| formula | system | functional | remark | lower limit of log10 of the uptake rate on NH-covered TiN over that on HfO2 (150 °C) | lower limit of log10 of the uptake rate on NH-covered TiN over that on HfO2 (250 °C) | upper limit of log10 of the uptake rate on NH-covered TiN over that on HfO2 (150 °C) | upper limit of log10 of the uptake rate on NH-covered TiN over that on HfO2 (250 °C) |
|---|---|---|---|---|---|---|---|
| TiN(111), with a full layer of NH in the places of the next N versus amorphous HfO2 with 6.7 OH per nm² | initial uptake of tetrakis(dimethylamido)hafnium after the inhibitor butanethiol (100 Pa; a layer with a one-molecule gap in each cell wherever it stays), precursor pressure of 10 Pa | transition-state theory on rev-vdW-DF2//r2SCAN+rVV10 (no better than guessing on published processes) | this method missed its lab check on sticking probabilities; first steps on ideal surfaces, not a film's selectivity; one patch of a glass that a learned potential made; the limits are for a further step that takes 1 s or no time; this approach missed its lab check on selectivity; uptake on HfO2 is rough | -10.4 | -10.1 | -9.3 | -7.4 |